First-principles data

| formula | system | theory | remark | shortest bond from adsorbate C to surface Ru [Å] | longest Ru-C bond length within the adsorbate [Å] | longest C-C bond length within the adsorbate [Å] |
|---|---|---|---|---|---|---|
| Ru(C6H6)(tmm) adsorbed on Ru(0001) precovered with 10.1 H per nm² | 1.59 nm² cell, tmm: trimethylenemethane | rev-vdW-DF2 | the search may have missed a lower arrangement of the layer | 2.32 | 2.29 | 1.47 |